crystal  space group  case  theory  calculated VBM–CBM gap [eV]
AgPdAu6  I4/mmm, tetragonal  -  LDA  0.00
ordered AlP0.75Sb0.25  Amm2, orthorhombic  -  B3PW91  1.45
Ti2WRu  Fm-3m, cubic  -  MS-B86bl  0.00
RbCdTlCl6  P312, trigonal  on the lattice of CsCdTlCl6  rev-vdW-DF2  2.23
CaPbMo2O8  I-4, tetragonal  -  HLE17  2.88
CaZrBi2  C2/m  -  HSE06  0.00
La3LuO6  P3m1, trigonal  +1.2% uniaxial strain along [0001]  DSH+SOC  6.48
RbBr2  C2/m, monoclinic  -  PBEsol  2.05